Within PBEsol ΔSCF on r²SCAN+rVV10 geometries, a Cl atom (bonded to O and Zn of the surface; accepting an H bond from O) of reacted Cl2 (split into Cl (on Zn) and Cl (on O and Zn)) on hydroxylated w-ZnO(0001) with a bridging OH coverage of 5.6 nm⁻² (coverage 0.92 per nm²) (remark: its lab check passed, but had no case like this; the slab has an unscreened polarization field; the slab's own field lowers the top's lines by roughly 0.2 eV against the substrate's; other products may be lower; less sure, as electrons probably drifted into a level that the hole pulls down) is found to have a Cl 2p3/2 binding energy (referenced to the vacuum level of the adsorbate-free surface, calibrated to one measured line) of 203.88 eV.
An In atom (neighbours O at 2.06, 2.07, 2.11, 2.16 and 2.33 Å; nearest metal In at 3.02 Å; 4.61 Å from the defect) at an O vacancy holding one H (charge 0; as H on metal; the missing O was bonded to 1 In, 1 Ga and 1 Zn; nearest metals Zn at 1.7 Å, Ga at 1.8 Å, In at 2.3 Å, Zn at 3.4 Å and Zn at 3.5 Å) in In-Ga-Zn oxide (amorphous, 5:1:6 metal atomic ratio) was studied in HSE06 on r²SCAN geometries (remark: not checked against measurements; a learned potential made the glass; it may ionize in a larger cell; this method's Ga and In couplings were 30 to 70% too small in two measured radicals; the isotropic part lacks core polarization; this form is never the stable one in HSE06), where its isotropic hyperfine constant A$_{iso}$ of ¹¹⁵In equals 54.5 MHz, its ¹¹⁵In hyperfine interaction along the principal axis of weakest coupling equals 53.7 MHz, its principal hyperfine parameter A$_{ii}$ of ¹¹⁵In (second largest in magnitude) equals 54.2 MHz and its ¹¹⁵In hyperfine interaction along the principal axis of strongest coupling equals 55.7 MHz.
a bilayer of WSiGeN4 (N-Si-N-W-N-Ge-N from the bottom) in AbBcBbA CbBaBbC stacking (sites lettered from the bottom, anions in capitals) was studied in r²SCAN+rVV10 (remark: not checked against measurements), where its energy relative to AbBcBbA BaAcAaB stacking equals 44.54 meV per unit cell, its electrostatic potential difference (vacuum above minus vacuum below) equals -984.9 mV and its 2D electron density lost by the bottom layer to the top layer equals -0.52 ×10¹² cm⁻².
Within rev-vdW-DF2, Nb_3/m-HfO$_2$(-111) with 2.3 terminal OH/nm² and 2.3 bridging OH/nm² (lowest form found, unreacted with the surface) (remark: the same calculation in r2SCAN+rVV10 missed its lab check; may include a change of the surface itself; rests on an intact structure that is metastable against reacting with the surface) is found to have a binding energy per atom relative to isolated adatoms (positive = bound) of 1.66 eV, a dissociation energy for loss of one atom as an isolated adatom of 2.31 eV and an E/atom above the bulk metal of 2.69 eV.
a regular Si-Si bond with 2 added H atoms near the Si$_4$O$_5$N$_2$/Si(001) interface (0.1 Å into the amorphous Si4O5N2 from interface 2) was studied in r²SCAN (remark: one site in one model; a lower state of another sort isn't counted; not checked against measurements), where its passivation energy relative to H$_2$ molecules (negative if exothermic) with the Fermi level at Si midgap equals 0.53 eV.
A N dopant on an O site paired with a Zr dopant on an Al site in α-Al$_2$O$_3$ [R-3c, no. 167] (in its lowest form at each charge) was studied in DD-r²SCAN (remark: not checked against measurements), where its relaxation volume of the defect with charge -1, electron chemical potential at the VBM equals 15.1 Å3 and its relaxation volume in charge state -1 with the Fermi level at the conduction band minimum equals 7.1 Å3.
HI adsorbed on Mo(110) precovered with 1.1 PhMe per nm² (1.75 nm² cell) was studied in r²SCAN+rVV10//rev-vdW-DF2 (remark: the same calculation in rev-vdW-DF2 missed its lab check on clean surfaces; an adsorbed state may be short-lived; the clean surface's cell may differ in width), where its adsorption energy difference from the bare surface (positive if weaker) equals 0.08 eV.
Cl interstitial in amorphous In-Ga-O (In:Ga = 1:5) was studied in HSE (remark: a learned potential made the glass; not checked against measurements; a lower hop is often missed; one hop doesn't show how mobile it is), where its σ over sites of the minimum single-hop migration barrier, Cl at q = -1 equals 0.72 eV.
Within r²SCAN+rVV10, the reaction As-Se + H2 → As-H + H-Se of one molecule with one As-Se bond in As$_2$Se$_3$ in non-crystalline form (at one 2.42 Å bond picked as typical, with the attacked As bonded to 3 Se, and the leaving Se to 2 As at an angle of 91° to the bond, with the molecule beside it, before it reacts) (remark: a learned potential made the glass) is found to have a r(As_attacked–Se_leaving) of 2.42 Å, a r(As_attacked–H_mol) for the molecule's attacking atom of 3.38 Å, a distance of the transferred hydrogen from the incoming molecule's attacking hydrogen of 0.75 Å and a d(Se_leaving–H_transferred) of 5.69 Å.
The reaction H2O(g) → O(surface) + H2(g) on Ge(110):H (1 ML H on the top Ge atoms) after adsorption of 8.8 O per nm² (1.36 nm² cell) was studied in r²SCAN+rVV10 (remark: this method missed its lab check on metals), where its cumulative average reaction energy up to this coverage, starting from zero equals -0.26 eV.
Within RPBE//rev-vdW-DF2, RhCl(PF₃)₂* dissociation into RhCl(PF₃)* and PF₃* on Rh(211) with 7.9 preadsorbed CH₃ per nm² (1.78 nm² cell) (remark: the layer rearranges into a higher form than its reference, and a lower one may exist; a pose with a barely broken bond is lower; an adsorbed state may be short-lived; the search may have missed a lower arrangement of the layer; only an estimate, as no saddle converged; the reactant is unbound in this method, so this means little) is found to have a transition-state energy relative to the adsorbed reactant of 0.13 eV.
gaseous Co(C2H4)2 (name: bis(ethylene)cobalt) was studied in binary-encounter-Bethe (BEB) theory on G0W0 levels//ωB97X-D3(BJ) (remark: not checked against measurements; spin-contaminated), where its total electron impact ionisation cross-section at 8 eV equals 0.204 Å², its total electron impact ionisation cross-section at 10 eV equals 0.801 Å², its total electron impact ionisation cross-section at 12 eV equals 1.60 Å², its total electron impact ionisation cross-section at 15 eV equals 3.23 Å², its total electron impact ionisation cross-section at 20 eV equals 6.44 Å² and its total electron impact ionisation cross-section at 30 eV equals 11.2 Å².
bulk GaSb (F-43m) in which 3.12% of the gallium sites are occupied by boron (impurity density 5.5×10²⁰ cm⁻³) (periodic array of neutral dopants, at the undoped r2SCAN+rVV10 lattice, no spin-orbit coupling) was studied in TASK on r²SCAN geometries (remark: not checked against measurements), where its VBM energy of the doped crystal relative to the pristine VBM, after alignment at the host cores equals -0.002 eV, its retained spectral weight at the valence band maximum (VBM) equals 98 %, its boron character of the valence band edge equals 0.4 %, its shift of the conduction band minimum on doping, referenced to the host atomic cores equals -0.091 eV, its unfolded weight at the conduction band edge E$_c$ equals 97 % and its boron character of the conduction band edge equals 4.0 %.
CH$_3$NCH$_2$* on Al-terminated θ-CuAl$_2$(001) with 13.7 O* per nm² already present (1.46 nm² cell) was studied in rev-vdW-DF2 (remark: the surface itself rearranges; the layer has a lower arrangement that the search missed; may include a further rebuilding of the surface), where its shortest C–Al bond length between adsorbate and surface equals 2.05 Å, its shortest N–Al bond length between adsorbate and surface equals 1.99 Å, its maximum C–H bond distance in the adsorbate equals 1.11 Å and its maximum C–N bond distance in the adsorbate equals 1.52 Å.
Within r²SCAN, an O atom (neighbours Ga at 1.84 Å (which has 4 O), Ga at 1.94 Å (4 O), Zn at 2.08 Å (4 O); 2.67 Å from the defect) at an O vacancy holding two H (charge +1; as H2; the missing O was bonded to 2 Ga and 2 Zn; nearest metals Ga at 2.2 Å, Ga at 2.3 Å, Zn at 2.3 Å, Zn at 2.4 Å and Zn at 3.4 Å) in amorphous Ga-Zn oxide (Ga:Zn = 2:1) (remark: a learned potential made the glass; this form is never the stable one in HSE06) is found to have a local s spin magnetization inside the PAW sphere of 0.008 electrons and a n$_p$↑ − n$_p$↓ within the atomic PAW sphere of 0.040 electrons.
Within PBEsol ΔSCF on HSE06 geometries, a Si atom (bonded to 2 Si at 2.41 to 2.47 Å and 1 Ge at 2.58 Å; 1.7 Å from the defect's centre; 0.5 Å into the Si from the interface) at a Si vacancy (charge -2; 0.7 Å into the Si0.5Ge0.5 from the interface) in a stack of commensurately grown Si$_{0.5}$Ge$_{0.5}$ on the (001) surface of silicon (remark: atoms' shifts narrowly missed their lab check; one small model of the interface; the frozen core made Si's shifts 12% too large in test molecules; includes this model's interface dipole) is found to have a Si 2p binding energy shift referenced to the average in the interior of defect-free Si$_{0.5}$Ge$_{0.5}$ of -0.14 eV, a ΔE$_{init}$(Si 2p) relative to the mean binding energy inside defect-free Si$_{0.5}$Ge$_{0.5}$ of 0.19 eV and a total Si 2p BE shift minus its initial-state part (ref. mean line inside defect-free Si$_{0.5}$Ge$_{0.5}$) of -0.33 eV.
The etch step *AsH + HBr(g) → Br (on 1 Ga) + *AsH-H (HBr splitting its H-Br bond; once the site has reacted with 1 HBr) on bare (110)-oriented GaAs substrate (1.35 nm² cell) was studied in r²SCAN+rVV10 (remark: charges from the smooth valence density), where its total Bader charge of the atoms that came from the gas (after the step, with any gaseous product gone) equals -0.74 e.
Within r²SCAN with semicore states, an O atom (bonded to 4 Zn at 1.89 to 2.06 Å) in In-Ga-Zn oxide (amorphous, 1:1:4 metal atomic ratio) (defect-free, quenched sample 5) (remark: such values missed their lab check; a learned potential made the glass) is found to have a ¹⁷O quadrupolar coupling constant C_Q of 1.13 MHz.
Within HSE06-D3(BJ)//r²SCAN+rVV10 with a ωB97M-V cluster correction, the etch step H(g) → H (on the site's own Si), with the surface's Si-Ge parted (the first reaction of H• near the Si-Ge back bond of (*Ge)(*GeCl)(*Si)SiCl) on Si$_{0.5}$Ge$_{0.5}$(100)-(2×1), with one Cl on each dimer atom (1.22 nm² cell) (remark: r2SCAN+rVV10 missed its lab check on barriers; another bond may react more easily; one random arrangement of the alloy; semilocal DFT tends to lower or remove radicals' barriers; the saddle may be that of another motion) is found to have an activation energy E$_a$, referenced to the adsorbed state of 0.02 eV, a relative energy of the transition state, with the separated reactants as zero of 0.05 eV, a barrier height for the reverse reaction of 1.45 eV and an overall barrier (largest rise from any state to a later one) of 0.05 eV.
Within r²SCAN on HSE06 geometries, a substitutional N impurity paired with a substitutional Sn impurity in cubic diamond (C) (charge 0, spin 1/2, about Cs symmetry, nucleus: C with 4 C at 1.53 to 1.55 Å, 2.35 Å from the atom with the most spin) is found to have a net unpaired spin inside the atomic Voronoi polyhedron of 0.013 electrons.
A Sc dopant on a Hf site paired with a Ta dopant on a Hf site in ordered Hf$_{0.5}$Zr$_{0.5}$O$_2$ [Pc, no. 7] (polar orthorhombic phase, Hf and Zr in alternate (001) planes, charge -1, spin 1/2, about C1 symmetry, nucleus: Zr with 7 O at 2.04 to 2.26 Å, 3.44 Å from the atom with the most spin) was studied in DD-PBE0 on HSE06 geometries (remark: hardly checked against measurements for such a metal; the isotropic part is numerically unsure by about 3 MHz; the isotropic part lacks core polarization), where its isotropic component of the ⁹¹Zr hyperfine tensor equals -8.28 MHz.
Within B2GP-PLYP-D3(BJ)//ωB97X-D3(BJ), dissociative electron ionisation of an isolated Cr(CO)$_4$(PF$_3$) molecule into Cr(CO)$_3$(PF$_3$)⁺, neutral CO and 2 outgoing electrons (remark: not checked against measurements; a ground state's spin is unsure) is found to have a thermochemical onset at 0 K of 9.81 eV.
Within r²SCAN+rVV10//rev-vdW-DF2, CH$_3$O* on Al$_3$Ta(110) (Al-terminated) with 10.8 O per nm² pre-adsorbed (1.4 nm² cell) (remark: the same calculation in rev-vdW-DF2 missed its lab check on clean surfaces; the surface itself rearranges; the layer rearranges into a lower form than its reference; the layer has a lower arrangement that the search missed) is found to have a ΔE$_{form}$ with CH$_4$, H$_2$O and H$_2$ gases as the energy reference of -1.66 eV and an adsorption energy difference from the bare surface (positive if weaker) of -1.28 eV.
interstitial F at the coincident interface between θ-phase CuAl$_2$(001) with Al termination and WC-prototype TaN(0001) with N termination (one solute atom per 1.08 nm², matched at 3:15 surface cells, rotated by 15°, TaN strained by 0.1% and -3.7%) was studied in GGA-PBEsol (remark: the same calculation in r2SCAN missed its lab check; an idealized interface, with no sites tried inside the TaN; it's nearly two separate defects in one place; the fracture surfaces are metastable; the conductor would break within itself first), where its Rice-Wang change in cleavage work per impurity atom (negative when embrittling), impurity left on the TaN side of the cleaved interface equals -1.43 eV.